SrPdPuO$_{6}$ (P$\bar{3}$1c) by r2SCAN meta-GGA → net magnetization 0.0 Bohr magnetons per atom
TiTa$_{3}$Ge$_{2}$C$_{2}$ (P3m1) by r2SCAN meta-GGA → shear modulus of elasticity 89.6 GPa, modulus of elasticity 235 GPa, ν 0.31, density 11.3 g/cm3, bulk modulus B 205 GPa, elastic anisotropy index Aᵁ 1.6